* hexagonal AlC2HgNb4 (P-6m2): PBEsol E_f -0.52 eV per atom
* ZrTaRu2 (P4/mmm), +1.2% uniaxial strain along [100]: PBEsol electronic density of states near the Fermi level (within about 0.2 eV) 0.864 states/eV per atom, mean carrier speed at the Fermi energy 3.260 10⁵ m/s, total energy per atom referenced to zero strain 1.824 meV per atom, axial stress under uniaxial loading (tensile positive) 2.549 GPa
* tetragonal MgO6Sn5 (P4mm), biaxially strained by -1% in the (001) plane: HSE06@PBE theoretical bandgap energy 0.74 eV
* tetragonal Au3Ga4PdY2 (P-4m2), lattice fixed to that of Y2PdCu3Ga4: PBEsol theoretical bandgap energy 0.00 eV